Rh substituting for one Si atom at a depth of 0.3 Å in Ni/Si-terminated NiSi(111), Rh relaxes to an off-site position, axes chosen so that b < a < c / rev-vdW-DF2 (remark: a host atom moved far off its site) / h_Rh above the clean-surface top atomic plane: -0.61 Å / Δr(Rh) relative to the lattice site: 1.92 Å / distance between Rh and the closest Si atom: 2.28 Å / distance between Rh and the closest Ni atom: 2.41 Å / net Bader charge of Rh: -0.75 e / maximum displacement of the host atoms: 1.49 Å